| formula | system | theory | remark | result |
|---|---|---|---|---|
| monoclinic ZrO2(-111), hydroxylated (4.5 bridging OH per nm²) | reaction MoO2Br2 → MoO2Br* + Br*, 1.33 nm² cell | ωB97M-V//r2SCAN+rVV10 | r2SCAN+rVV10 missed its lab check on barriers; an approximate top, which may be no true saddle; an unconfirmed saddle | transition-state energy (relative to the separated reactants) -2.72 eV |
| amorphous SiO2 of low density | reaction Si-O + H2O → Si-OH + H-O of one molecule with one Si-O bond, at one 1.63 Å bond picked as typical, with the attacked Si bonded to 4 O, and the leaving O to 2 Si at an angle of 136° to the bond | r2SCAN+rVV10 | barely checked against measurements; the glass is a bond-switching model; probably about 0.2 eV too low, to judge by coupled cluster on molecules | transition-state energy (relative to the free gas and the empty glass) 1.29 eV; activation barrier (from the molecule's lowest state beside the bond) 1.44 eV |
| OH-terminated amorphous Al2O3 (7.2 OH nm⁻²) | reaction GeH4 → GeH3* + H* (with the H going to the surface's O), 1.11 nm² cell | r2SCAN+rVV10 | this method missed its lab check on barriers; one patch of a glass that a learned potential made; the slab has a lower form | transition-state energy (relative to the separated reactants) 1.15 eV |
| methylated silica glass (SiCOH) with three Si atoms per methyl group (simulation cell Si30C10O55H30) | reaction Si-O + H2O → Si-OH + H-O of one molecule with one Si-O bond, at one 1.62 Å bond picked as typical, with the attacked Si bonded to 4 O, and the leaving O to 2 Si at an angle of 132° to the bond | r2SCAN on r2SCAN+rVV10 geometries | barely checked against measurements; the glass is a bond-switching model; probably about 0.2 eV too low, to judge by coupled cluster on molecules | transition-state energy (relative to the free gas and the empty glass) 1.62 eV; activation barrier (from the molecule's lowest state beside the bond) 1.95 eV |
| amorphous WO3 with 4.1 OH per nm² (a model of tungsten's native oxide) | reaction O-H* + HfCl4 → O-HfCl3* + HCl at a full inhibitor layer of (dimethylamino)trimethylsilane (bound by SiMe3(NMe2) + H* → SiC3H9* + C2H7N; 2.7 per nm²), less one molecule per cell,, 1.46 nm² cell | optB88-vdW//r2SCAN+rVV10 | not checked against measurements; from a constrained structure, not a true saddle; one patch of a glass that a learned potential made | transition-state energy (relative to the separated reactants) 0.51 eV; activation barrier (from the adsorbed state) 1.72 eV; shift of the transition-state energy by the inhibitor (inhibited less uninhibited surface, each at its best site) 1.29 eV |
| clean TiN(100) | reaction [C5H7O2]* + Ru(dmbd)(CO)3 → [C5H7O2]Ru(dmbd)(CO)2* + CO (Ru(dmbd)(CO)3 = tricarbonyl(2,3-dimethylbutadiene)ruthenium) at a full inhibitor layer of acetylacetone (enol) (bound by Hacac → C5H7O2* + ½ H2; 3.4 per nm²), less one molecule per cell,, 1.78 nm² cell | rev-vdW-DF2//r2SCAN+rVV10 | not checked against measurements; from a constrained structure, not a true saddle | transition-state energy (relative to the separated reactants) 2.66 eV |
| methylated silica glass (SiCOH) with three Si atoms for every two methyl groups (simulation cell Si27C18O45H54) | reaction Si-O + NH3 → Si-NH2 + H-O of one molecule with one Si-O bond, lowest found in a search over such bonds | r2SCAN on r2SCAN+rVV10 geometries | barely checked against measurements; the glass is a bond-switching model; probably about 0.2 eV too low, to judge by coupled cluster on molecules | transition-state energy (relative to the free gas and the empty glass) 1.13 eV |
| Cu2O(100) with 5.6 bridging OH per nm² (a model of copper's native oxide) | reaction Ru(cymene)(chd) → Ru(cymene)* + chd (with one of the surface's OH pulled off it and onto the Ru in the product's settled form; Ru(cymene)(chd) = (1,3-cyclohexadiene)(p-cymene)ruthenium), 1.43 nm² cell | rev-vdW-DF2//r2SCAN+rVV10 | r2SCAN+rVV10 missed its lab check on barriers; a higher saddle may lie on the way; a lower path may exist; the saddle may be that of another motion | transition-state energy (relative to the separated reactants) 1.46 eV |
| bare W(110) | reaction MoOF4 → MoOF3* + F* at a full inhibitor layer of acetylacetone (enol) (bound by Hacac → C5H7O2* + ½ H2; 2.7 per nm²), 1.48 nm² cell | r2SCAN+rVV10 | not checked against measurements; other bonds change too | transition-state energy (relative to the separated reactants) -1.49 eV; shift of the transition-state energy by the inhibitor (inhibited less uninhibited surface, each at its best site) 2.58 eV; reaction energy (from the separated reactants to the adsorbed products) -2.54 eV |
| bare ruthenium(0001) | reaction HfCp(NMe2)3 → C11H22HfN3* + H* (by C-H scission; HfCp(NMe2)3 = (cyclopentadienyl)tris(dimethylamido)hafnium) at a full inhibitor layer of pivalic acid (bound by tBuCOOH → C5H9O2* + ½ H2; 3.8 per nm²), less one molecule per cell,, 1.57 nm² cell | rev-vdW-DF2//r2SCAN+rVV10 | not checked against measurements; an unconfirmed saddle; the inhibitors move aside, over an unknown barrier | transition-state energy (relative to the separated reactants) 0.62 eV; activation barrier (from the adsorbed state) 1.24 eV; shift of the transition-state energy by the inhibitor (inhibited less uninhibited surface, each at its best site) 2.95 eV |
| bare molybdenum(110) | reaction Ru(tmm)(CO)3 → Ru(tmm)(CO)2* + CO* (Ru(tmm)(CO)3 = tricarbonyl(trimethylenemethane)ruthenium) at a full inhibitor layer of 3-hexyne (bound by hexyne → C6H9* + ½ H2; 3.3 per nm²), 1.54 nm² cell | optB88-vdW//r2SCAN+rVV10 | not checked against measurements; from a constrained structure, not a true saddle | transition-state energy (relative to the separated reactants) 1.34 eV; activation barrier (from the adsorbed state) 1.96 eV; shift of the transition-state energy by the inhibitor (inhibited less uninhibited surface, each at its best site) 5.84 eV |
| a-Si3N4 with an areal density of 4.3 per nm² for NH2 and 4.3 per nm² for NH | reaction N-H* + Ru(EtCp)(dmpd) → N-Ru(EtCp)* + Hdmpd (Ru(EtCp)(dmpd) = (2,4-dimethylpentadienyl)(ethylcyclopentadienyl)ruthenium) at a full inhibitor layer of acetic acid (bound by AcOH + NH2* → C2H3O2* + NH3; 4.3 per nm²), 1.16 nm² cell | rev-vdW-DF2//r2SCAN+rVV10 | not checked against measurements; from a constrained structure, not a true saddle; its edge-sharing tetrahedra may be unusually reactive; one patch of a glass that a learned potential made; the slab has a lower form | transition-state energy (relative to the separated reactants) 2.22 eV; activation barrier (from the adsorbed state) 3.07 eV; shift of the transition-state energy by the inhibitor (inhibited less uninhibited surface, each at its best site) 1.81 eV |
| Ta2O5 in non-crystalline form | reaction Ta-O + H2 → Ta-H + H-O of one molecule with one Ta-O bond, at one 1.92 Å bond picked for a low transition state, with the attacked Ta bonded to 5 O, and the leaving O to 2 Ta at an angle of 132° to the bond | PBE0-D3(BJ) on r2SCAN+rVV10 geometries | barely checked against measurements; a learned potential made the glass; probably about 0.2 eV too low, to judge by coupled cluster on molecules; the search is unsure in glasses with a metal; reducing the cations instead may be far more favourable; the attacked bond doesn't fully break | transition-state energy (relative to the free gas and the empty glass) 0.93 eV; activation barrier (from the molecule's lowest state beside the bond) 0.88 eV |
| Si4O5N2 in non-crystalline form | reaction Si-O + NH3 → Si-NH2 + H-O of one molecule with one Si-O bond, at one 1.65 Å bond picked for a low transition state, with the attacked Si bonded to 2 O and 2 N, and the leaving O to 2 Si at an angle of 91° to the bond | r2SCAN+rVV10 | barely checked against measurements; a learned potential made the glass; probably about 0.2 eV too low, to judge by coupled cluster on molecules | transition-state energy (relative to the free gas and the empty glass) 0.22 eV; activation barrier (from the molecule's lowest state beside the bond) 0.59 eV |
| bare copper(100) | reaction HfCl4 → HfCl3* + Cl* at a full inhibitor layer of aniline (bound by aniline → C6H6N* + ½ H2; 3.9 per nm²), 1.01 nm² cell | r2SCAN+rVV10 | not checked against measurements; the inhibitors move aside, over an unknown barrier; the top may be a constrained point on the way into the layer | transition-state energy (relative to the separated reactants) -0.05 eV; activation barrier (from the adsorbed state) 0.59 eV; shift of the transition-state energy by the inhibitor (inhibited less uninhibited surface, each at its best site) 1.31 eV |
| native cobalt oxide, modelled as wurtzite CoO(0001) with 5.7 bridging OH/nm² | reaction O-H* + MoOF4 → O-MoF4(OH)*, 1.40 nm² cell | rev-vdW-DF2//r2SCAN+rVV10 | r2SCAN+rVV10 missed its lab check on barriers; a higher saddle may lie on the way; other bonds change too; this method nearly closes the oxide's gap | transition-state energy (relative to the separated reactants) -1.30 eV |
| Al2SiO5 in non-crystalline form | reaction Si-O + H2O → Si-OH + H-O of one molecule with one Si-O bond, at one 1.66 Å bond picked as typical, with the attacked Si bonded to 4 O, and the leaving O to 1 Si and 2 Al at angles of 106° and 116° to the bond | rev-vdW-DF2 on r2SCAN+rVV10 geometries | barely checked against measurements; a learned potential made the glass; other bonds change too; probably about 0.2 eV too low, to judge by coupled cluster on molecules; the search is unsure in glasses with a metal; the highest of 2 saddles; the attacked bond doesn't fully break; a higher saddle may lie on the way | transition-state energy (relative to the free gas and the empty glass) 1.25 eV |
| OH-terminated amorphous HfO2 (6.7 OH nm⁻²) | reaction O-H* + HfI4 → O-HfI3* + HI at a full inhibitor layer of butylphosphonic acid (bound by BuPO3H2 + OH* → PC4H10O3* + H2O; 3.3 per nm²), less one molecule per cell,, 1.19 nm² cell | ωB97M-V//r2SCAN+rVV10 | not checked against measurements; from a constrained structure, not a true saddle; one patch of a glass that a learned potential made; the products lie above the transition state | transition-state energy (relative to the separated reactants) -0.79 eV; shift of the transition-state energy by the inhibitor (inhibited less uninhibited surface, each at its best site) 1.47 eV |
| bare cobalt(0001) | reaction Ru(EtCp)2 → C14H17Ru* + H* (by C-H scission; Ru(EtCp)2 = bis(ethylcyclopentadienyl)ruthenium) at a full inhibitor layer of acetylacetone (enol) (bound by Hacac → C5H7O2* + ½ H2; 2.7 per nm²), 1.47 nm² cell | r2SCAN+rVV10 | not checked against measurements; the inhibitors move aside, over an unknown barrier | transition-state energy (relative to the separated reactants) 1.92 eV; activation barrier (from the adsorbed state) 2.70 eV; shift of the transition-state energy by the inhibitor (inhibited less uninhibited surface, each at its best site) 2.53 eV; reaction energy (from the separated reactants to the adsorbed products) 0.62 eV |
| a-SiN:H with 20 at.% H (Si44N62H26 model) | reaction Si-N + H2O → Si-OH + H-N of one molecule with one Si-N bond, at one 1.8 Å bond picked as typical, with the attacked Si bonded to 4 N, and the leaving N to 3 Si at angles of 113° and 140° to the bond | r2SCAN on r2SCAN+rVV10 geometries | barely checked against measurements; the glass is a bond-switching model; probably about 0.2 eV too low, to judge by coupled cluster on molecules; the attacked bond doesn't fully break; includes a lasting rearrangement of the glass | transition-state energy (relative to the free gas and the empty glass) 2.14 eV |
| Si2N2O in non-crystalline form | reaction Si-N + NH3 → Si-NH2 + H-N of one molecule with one Si-N bond, at one 1.76 Å bond picked for a low transition state, with the attacked Si bonded to 2 O and 2 N, and the leaving N to 3 Si at angles of 116° and 130° to the bond | r2SCAN+rVV10 | barely checked against measurements; a learned potential made the glass; probably about 0.2 eV too low, to judge by coupled cluster on molecules | transition-state energy (relative to the free gas and the empty glass) 0.41 eV; activation barrier (from the molecule's lowest state beside the bond) 0.57 eV |
| Si32P4O74 supercell representing PSG with Si/P = 8 | reaction P=O + H2O → P(OH)-OH of one molecule with one P=O bond, mean over 3 typical bonds | rev-vdW-DF2 on r2SCAN+rVV10 geometries | barely checked against measurements; the glass is a bond-switching model; probably about 0.2 eV too low, to judge by coupled cluster on molecules | transition-state energy (relative to the free gas and the empty glass) 1.01 eV; activation barrier (from the molecule's lowest state beside the bond) 1.48 eV |
| amorphous MoO3, OH coverage 4.1 nm⁻² (native MoOx model) | reaction [C2H5O]* + MoCl5 → Cl* + [C2H5O]MoCl4 at a full inhibitor layer of ethanol (bound by EtOH + OH* → C2H5O* + H2O; 3.4 per nm²), less one molecule per cell,, 1.46 nm² cell | rev-vdW-DF2//r2SCAN+rVV10 | not checked against measurements; one patch of a glass that a learned potential made | transition-state energy (relative to the separated reactants) -0.53 eV; activation barrier (from the adsorbed state) 0.82 eV; reaction energy (from the separated reactants to the separated products) -0.22 eV |
| Nb2O5 in non-crystalline form | reaction Nb-O + H2O → Nb-OH + H-O of one molecule with one Nb-O bond, at one 1.91 Å bond picked as typical, with the attacked Nb bonded to 5 O, and the leaving O to 2 Nb at an angle of 151° to the bond | r2SCAN+rVV10 | barely checked against measurements; a learned potential made the glass; other bonds change too; probably about 0.2 eV too low, to judge by coupled cluster on molecules; the search is unsure in glasses with a metal; the attacked bond doesn't fully break | transition-state energy (relative to the free gas and the empty glass) 0.39 eV |